With PW6B95-D3(BJ)//ωB97X-D3(BJ), we obtain for the addition reaction WOF4 + HF → W(OH)F5 in the gas phase (remark: not checked against measurements) a reaction enthalpy at 298 K of -41.2 kJ/mol. Calculations on H at the Σ3(111)[1-10] coherent twin boundary in fcc Ir (interstitial, 5.21 solute atoms/nm²) with PBEsol + spin-orbit coupling + Landauer transport (remark: the same calculation in r2SCAN missed its lab check on pure metals' clean boundaries; the solute hardly binds there; the solute's site lies off the boundary plane; may not be converged) yield a specific resistance added to the clean boundary's of 0.025 fΩ m², a specific resistance of 0.162 fΩ m², a mean electron reflection probability of 22.8 % and a Landauer conductance per area of 1.402 ×10¹⁵ S/m². Calculations on one O2 molecule on free-standing graphene with a divacancy whose 4 rim atoms are replaced by N (at the transition state for passing through) with rev-vdW-DF2 on r2SCAN+rVV10 geometries (remark: the gas bonds to the opening on its way, and may stay there; the molecule splits and forms again on the way; the molecule can also react with the sheet) yield a net spin moment of 2 μB. With r2SCAN-D4/SMD//B3LYP-D4, we obtain for Si–O bond cleavage in SiF3-OSn(OH)3 (tin silicate cluster model) by HF in aqueous solution (plus 3 explicit H2O, etchant conc. 1 M, proceeding associatively) (remark: this method missed its lab check; the metal has fewer neighbors than in many solids, so may react far more easily than its film; the metal may hold too few waters; forms with a further bridge, which can be much lower, were left out) a Gibbs energy barrier at 25 °C (largest rise from the reactants or any minimum reached first) of 28.1 kJ/mol and a log10 of the Eyring rate per bond in s⁻¹ (25 °C, 1 mol/L of etchant) of 7.9. With r²SCAN, we obtain for Be_Nb in niobium disilicide (P6_222) (chemical potentials bounded by the elemental phases or spontaneous vacancy formation, competing compounds not considered) (remark: not checked against measurements) a solution energy (Nb-rich, Be from bulk Be) of 3.97 eV and a solution energy (Si-rich, Be from bulk Be) of 2.37 eV. With r2SCAN+rVV10, we obtain for the reaction Sc-O + HF → Sc-F + H-O of one molecule with one Sc-O bond in a-Sc2O3 (at one 2.45 Å bond picked as typical, with the attacked Sc bonded to 7 O, and the leaving O to 5 Sc at angles of 89°, 89°, 92° and 155° to the bond) (remark: this method missed its lab check on reaction energies; a learned potential made the glass; other bonds change too; the search is unsure in glasses with a metal; the molecule falls apart with no barrier; the attacked bond doesn't fully break) a reaction energy (from the free gas and the empty glass, negative if favourable) of -0.09 eV. With a collision-limit estimate on ωB97M-V//PBE0-D3(BJ), we obtain for the gas-phase reaction Mn(CF3)(CO)5 → Mn(CF3)(CO)4 + CO (remark: not checked against measurements) a log10 of an upper bound on the high-pressure rate constant in s⁻¹ (200 °C) of 3.2, a log10 of an upper bound on the high-pressure rate constant in s⁻¹ (300 °C) of 5.9 and a log10 of an upper bound on the high-pressure rate constant in s⁻¹ (400 °C) of 7.7. With HSE, we obtain for Mn_Al in alpha-aluminum(III) oxide (charge +1, spin 3/2, about C3 symmetry, nucleus: Al with 6 O at 1.84 to 2.02 Å, 3.57 Å from the atom with the most spin, mean of 3 alike) a quadrupole coupling eQVzz/h of ²⁷Al of 3.18 MHz, a field-gradient asymmetry η of 0.17, a net spin on the atom (in its Voronoi cell) of 0.002 electrons, a net s spin on the atom (in its PAW sphere) of 0.001 electrons and a net p spin on the atom (in its PAW sphere) of 0.001 electrons. With rev-vdW-DF2, we obtain for the reaction AlH3(N(CH3)3)* → AlH3* + N(CH3)3* on Al/Co-terminated CoAl(110) precovered with 14.3 Al per nm² (periodic surface cell of 0.91 square nanometres) (remark: this method missed its lab check on clean surfaces' barriers) an activation barrier from the adsorbed reactant of 0.72 eV and an energy of the transition state relative to the gas-phase reactant of -1.00 eV. With r2SCAN+rVV10//rev-vdW-DF2, we obtain for adsorbed CH3CNCH2 splitting into adsorbed CH3C and CH2N on θ-CuAl2(101) (Al/Cu-terminated) (remark: the same calculation in rev-vdW-DF2 missed its lab check) an activation barrier from the adsorbed reactant of 1.46 eV. With binary-encounter-Bethe (BEB) theory on G0W0 levels//ωB97X-D3(BJ), we obtain for gaseous HOF (name: hypofluorous acid) (remark: not checked against measurements) a total electron-impact ionization cross section at 15 eV of 0.0821 Å², a total electron-impact ionization cross section at 20 eV of 0.499 Å², a total electron-impact ionization cross section at 30 eV of 1.50 Å², a total electron-impact ionization cross section at 50 eV of 2.61 Å², a total electron-impact ionization cross section at 70 eV of 3.09 Å² and a total electron-impact ionization cross section at 100 eV of 3.30 Å². With ωB97M-V/SMD//B3LYP-D4 with 12 explicit outer waters and a learned potential's vibrations, we obtain for the aqueous conversion of [Bi(C6H4O2)2(H2O)]⁻ (square pyramidal, singlet, ligand bound by 4 phenolic O) to [Bi(C6H4O2)2]⁻ (seesaw, singlet, ligand bound by 4 phenolic O) (balanced by liquid water; ligand, in any protonation state: catecholate) (remark: not checked against measurements; unsure by about 10 kJ/mol) a standard Gibbs energy change at 25 °C of 6.0 kJ/mol. With r2SCAN on HSE06 geometries, we obtain for the Fe_i-Au_Si associate in diamond cubic elemental silicon (charge +1, spin 1, about Cs symmetry, nucleus: Si with 4 Si at 2.35 to 2.41 Å and 1 Fe at 2.66 Å, 2.66 Å from the atom with the most spin) (remark: may be spin-contaminated) a net spin on the atom (in its Voronoi cell) of 0.010 electrons. With r2SCAN with semicore states, we obtain for a Zn atom (bonded to 5 O at 2.00 to 2.14 Å) in a-In–Ga–Zn–O with cation ratio In:Ga:Zn = 1:2:1 (sample 6, generated by quenching, no defect introduced) (remark: such values missed their lab check; a learned potential made the glass) a quadrupole coupling C_Q of ⁶⁷Zn of 22.9 MHz. Calculations on the H_i-H_i associate in c-boron nitride (charge +1, spin 1/2, about C3v symmetry, nucleus: B with 2 H at 1.31 to 1.42 Å and 3 N at 1.50 to 1.51 Å, 1.31 Å from the atom with the most spin) with HSE (remark: this charge is never the stable one) yield a quadrupole coupling eQVzz/h of ¹¹B of 1.89 MHz, a field-gradient asymmetry η of 0.00, a net spin on the atom (in its Voronoi cell) of 0.142 electrons, a net s spin on the atom (in its PAW sphere) of 0.015 electrons and a net p spin on the atom (in its PAW sphere) of 0.169 electrons. With harmonic transition-state theory on r2SCAN+rVV10//rev-vdW-DF2, we obtain for surface Al–CH3CH(CH2)CH3 bond scission, Al(CH3CH(CH2)CH3)2(CH2CHCH2)* → Al(CH3CH(CH2)CH3)(CH2CHCH2)* + CH3CH(CH2)CH3*, on the Al-terminated (10-11) surface of Ni2Al3 (remark: the same calculation in rev-vdW-DF2 missed its lab check on barriers; the barrier may be too low, as DFT didn't follow the whole path) a log10 of the forward rate constant in s⁻¹ (200 °C) of 9.2, a log10 of the forward rate constant in s⁻¹ (300 °C) of 9.8, a log10 of the forward rate constant in s⁻¹ (400 °C) of 10.2, a log10 of the backward rate constant in s⁻¹ (300 °C, per site at unit coverages) of 4.2 and a log10 of the reaction probability per collision from the gas (300 °C) of 0.0. With rev-vdW-DF2, we obtain for the reaction Cu(acac)2(g) + HCHO(g) → Cu(s) + 2 CH3CCH(g) + 2 CH2CO(g) + CO(g) + 2 H2O(g) (acac: acetylacetonate) (remark: this method missed its lab check, putting depositions too far uphill) an electronic reaction energy of 5.94 eV, a reaction free energy with each gas at 1 bar (200 °C) of 1.55 eV, a reaction free energy with each gas at 1 bar (300 °C) of 0.73 eV and a reaction free energy with each gas at 1 bar (400 °C) of -0.09 eV. Calculations on an F atom (bonded to Si; F-Si 1.58 Å) of intact adsorbed SiF4 on bare (-111) surface of monoclinic HfO2 (surface concentration Γ = 0.76 nm⁻²) with r2SCAN on r2SCAN+rVV10 geometries (remark: at best metastable, as a reacted form is lower) yield a Bader charge of F (ground state) of -0.82 e, a Bader charge of F (with the core hole, counting its charge) of 0.01 e and an adsorbate's gain of Bader electrons with the core hole (which overstates the charge transfer) of 0.15. With r²SCAN, we obtain for an O atom (bonded to 3 In; 3.54 Å from the defect) at interstitial H (charge -1; as a hydroxyl; nearest metals Zn at 2.6 Å, In at 2.6 Å, Ga at 2.6 Å, Zn at 2.6 Å and Ga at 2.7 Å) in a-In–Ga–Zn–O with cation ratio In:Ga:Zn = 5:1:3 (remark: not checked against measurements; a learned potential made the glass; it may ionize in a larger cell; metals trap two of the electrons, and in HSE06 such forms are almost never as stable as charge +1; includes a lasting rearrangement of the glass; without the cell's charged background, about 0.2 eV higher per unit of positive charge; with the core hole its sign may differ) an initial-state O 1s binding-energy shift (relative to its element's mean in the defect-free film) of -0.56 eV and an initial-state O 1s binding-energy shift (relative to the same atom without the defect) of -0.16 eV. With binary-encounter-Bethe (BEB) theory on G0W0 levels//ωB97X-D3(BJ), we obtain for gaseous Sb(iPr)Cl2 (name: dichloro(isopropyl)antimony) (remark: not checked against measurements) an electron energy at the peak of the ionization cross section of 66 eV. Calculations on the fourth transition state in the aqueous cleavage of the Si-N bond of Si(OH)3-NHSiH3 (a cluster model of silicon nitride) by water (4 further explicit waters, in pure water, associative path; at this point: Si-N breaks) with B3LYP-D4/C-PCM yield a Si-N distance (bond to the leaving group) of 2.372 Å and a magnitude of the imaginary frequency of 175 cm-1. With ωB97M-V/SMD//B3LYP-D4, we obtain for the breaking of the Si-O bond in a cluster model of SiO2, Si(OSiH3)3-OSiH3, on reaction with H2PO4⁻ in the aqueous phase (plus 3 explicit H2O, etchant conc. 1 M, proceeding associatively) (remark: this method missed its lab check) a Gibbs energy barrier at 25 °C (largest rise from the reactants or any minimum reached first) of 59.7 kJ/mol, a log10 of the Eyring rate per bond in s⁻¹ (25 °C, 1 mol/L of etchant) of 2.3 and a log10 of the second-order Eyring rate constant per bond in L mol⁻¹ s⁻¹ (25 °C, dilute limit) of 2.3. Calculations on a single Cl atom inserted into amorphous W64B20N16 (in one cell, at the most stable site, with nearby atoms W 2.43, W 2.43, W 2.44, W 2.54, N 2.72, N 2.76, W 2.84 Å away, without zero-point energy) with r²SCAN (remark: not checked against measurements; a most stable site has a host atom moved to another place, and a lower one may have been missed; a learned potential made the glass) yield a solution energy at the most stable site (per atom, from Cl2 gas) of 1.24 eV. Calculations on anatase-phase TiO2 in which 2 La and 1 W replace Ti atoms in a cell of 16 formula units (relaxed to zero stress, lowest-energy configuration sampled, SG P1, axes as in ideal anatase, a ≤ b) with GGA-PBEsol (remark: not checked against measurements; includes local shifts around the defects) yield a mean polar displacement of Ti along a of 0.003 Å, a mean polar displacement of Ti along b of 0.013 Å and a mean polar displacement of Ti along c of 0.009 Å. With r2SCAN+rVV10, we obtain for a surface O atom (bonded to 3 W, and to Ti of the adsorbate; 0.1 Å above the adsorbate-free surface's top heavy atom; one of 2 alike) beside the adsorbed product of the step Ti(NMe2)4 → Ti(NMe2)3* + NMe2* on W(110) with half a monolayer of O adsorbed at three-fold hollows in a (2×1) pattern (surface concentration Γ = 0.88 nm⁻²) (remark: the product may have lower forms) a shortest bond length O-W of 2.04 Å, a longest bond length O-W of 2.19 Å and a bond length O-Ti (to the adsorbate) of 2.11 Å. With r²SCAN, we obtain for an O atom (bonded to 3 Ga; 1.68 Å from the defect) at interstitial H (charge -1; as a hydroxyl; nearest metals Ga at 2.2 Å, In at 2.6 Å, Ga at 2.8 Å, Ga at 2.8 Å and Ga at 3.1 Å) in amorphous In-Ga oxide (In:Ga = 1:5) (remark: such values missed their lab check; a learned potential made the glass; metals trap two of the electrons, and in HSE06 such forms are almost never as stable as charge +1; includes a lasting rearrangement of the glass) a quadrupole coupling C_Q of ¹⁷O of 3.59 MHz and a field-gradient asymmetry η of 0.20. Calculations on an In atom (bonded to 5 O at 2.04 to 2.22 Å) in amorphous In-Ga oxide (In:Ga = 3:1) (defect-free, quenched sample 5) with r2SCAN with semicore states (remark: such values missed their lab check, which had only other elements; a learned potential made the glass) yield a quadrupole coupling C_Q of ¹¹⁵In of 302 MHz. With r2SCAN+rVV10, we obtain for the reaction Hf-O + H2S → Hf-SH + H-O of one molecule with one Hf-O bond in a-HfSiO4 (for one 1.97 Å Hf–O bond selected for low product energy, attacked Hf coordinated by 6 O, leaving O by 2 Hf, Hf–O–Hf angle 107°) (remark: barely checked against measurements; a learned potential made the glass; other bonds change too; probably about 0.2 eV too low, to judge by coupled cluster on molecules; the search is unsure in glasses with a metal; the attacked bond doesn't fully break) a transition-state energy (relative to the free gas and the empty glass) of -0.16 eV. Calculations on Ga on Zn's site next to interstitial O in InGaZnO4 (P2/m) (with its cations ordered, net spin 1 μB at charge 0 and 0 μB at charge -1) with HISS (remark: one charge is never the lowest (negative U); this method missed its lab check) yield a transition level above valence band (0/-1) of 2.17 eV and a transition level below conduction band (0/-1) of 1.88 eV. With DD-r2SCAN, we obtain for Cu on Al's site in rhombohedral LaAlO3 (R-3c) (net spin 1 μB at charge +1 and 2 μB at charge 0) (remark: from an extrapolated curve; such values missed their lab check) a relaxation energy (charge +1, from the geometry of charge 0) of 0.70 eV and a Huang Rhys factor (charge +1, from the geometry of charge 0) of 14. Calculations on W_Ga in β-gallium sesquioxide (C2/m) (charge +1, spin 1, on the Ga site with 6 O at a mean 2.00 Å, about C1 symmetry, nucleus: W with 6 O at 1.95 to 2.11 Å, part of the defect and with the most spin) with r2SCAN on HSE06 geometries (remark: transition-metal guests' couplings missed their lab check; the orbital term is left out, and may be large; the isotropic part lacks core polarization; in a test radical the isotropic part was over 25% off the all-electron value) yield an axial ¹⁸³W hyperfine coupling b (A∥ = a + 2b) of 14.9 MHz. Calculations on the etch step (*N)(*O)2Si(NH2) + HCl(g) → (*N)(*O)SiCl(NH2) + *OH (HCl breaking the Si-O back bond) on amorphous Si2N2O with 1.7 NH2, 3.4 OH and 3.4 NH per nm² (at the Si that starts bonded to O at 1.63, O at 1.64, N at 1.71 and N at 1.72 Å, whose 1.63 Å bond breaks, 1.18 nm² cell) with r2SCAN+rVV10 (remark: not checked against measurements; its edge-sharing tetrahedra may be unusually reactive; one patch of a glass that a learned potential made; one site of one small amorphous model; the surface is metastable, as it has a lower form) yield a reaction energy (from the separated reactants to the product) of 0.13 eV.